B2 CaPd by LDA => density of states N(E) averaged over approximately EF ± 0.2 eV 0.390 states/eV per atom
hafnium nitride iodide, isolated sheet, strained +1% along both in-plane axes by PET-OMat-S+D3(BJ) (machine-learned potential) => min. optical phonon freq. at Γ (imag. as negative) 61.12 cm⁻¹
FeNi [P3m1] by PBEsol => magnetization M 1.62 Bohr magnetons per atom [measured: Fe0.5Ni0.5 (alloy, Fm-3m): saturation moment per atom 1.56 μB (single crystal, 300 K, disordered, volume magnetization)]
orthorhombic Na₂MnGe₂O₆ [#43] by PBE+U => average volume per atom 15.1 Å³ per atom
hexagonal LaHg₂ [#191] by PBEsol => density of states N(E) averaged over approximately EF ± 0.2 eV 0.667 states/eV per atom, average Fermi velocity 5.649 10⁵ m/s
rhombohedral lanthanum aluminate, under biaxial strain of +3% in the (112̄0) plane, other dimensions fixed by PBEsol => hole conductivity effective mass (directional harmonic mean) 1.381 m_e, total energy per atom referenced to zero strain 25.63 meV/atom, mean in-plane normal stress in the tension-positive convention 12.33 GPa
cubic magnesium oxide [#216] by LDA => theoretical density 2.890 g/cm³, nearest-neighbor distance averaged over all atoms 1.959 angstrom, unit cell dimension a 4.524 angstrom, average distance from the Mg site to its 4 nearest neighbors 1.959 angstrom [measured: MgO (periclase, Fm-3m): density 3.56 g/cm³]
rhombohedral NiRu [#166] by PBEsol => ρ × λ parallel to the c axis 4.911 10⁻¹⁶ Ω m²
orthorhombic Ti₃NiSi₄ [#25], at a pressure of 16 GPa by RPBE => calculated band-gap energy 0.00 eV
tetragonal ordered ZnSe₀.₈Te₀.₂ [#119] by PBE => unit cell dimension a 4.127 angstrom, lattice parameter c 29.04 angstrom, theoretical density 5.172 g/cm³, nearest-neighbor distance averaged over all atoms 2.511 angstrom, minimum first-shell distance around Te 2.629 angstrom, maximum distance from Te to its first-shell neighbors 2.629 angstrom
monoclinic Cu₂ScAlO₄ [#12] by PBEsol => average volume per atom 11.3 Å³ per atom
rhombohedral ordered In₁.₅Ga₀.₅O₃ [#146] by PBE (remark: without LO-TO splitting) => ω_max(Γ) 584 cm⁻¹